First-principles data

| Formula | Space group | System | Functional | Remark | Result |
|---|---|---|---|---|---|
| SrAg2Au | I4/mmm | (211) surface | DFT-PBEsol | perhaps lowered by a distortion | surface energy σ 0.48 J/m² |
| HfPtZn2 | Cmcm | (010) surface | DFT (r2SCAN) | on (010), C next to Zn, H to Pt and Zn | DFT-r2SCAN reaction barrier for CH4 dissociation from the adsorbed molecular precursor 1.76 eV; energy barrier for dissociating gaseous CH4 on the surface (r²SCAN) 1.696 eV; r2SCAN saddle-point energy for CH4 dissociation 1.70 eV |
| Sr2W2N5 | C2/m | (001) surface | DFT (r2SCAN) | - | surface energy σ 0.71 J/m² |
| KSc3Se4 | P63/mmc | - | r2SCAN+rVV10 | - | total magnetic moment per atom 0.00 μ_B/atom |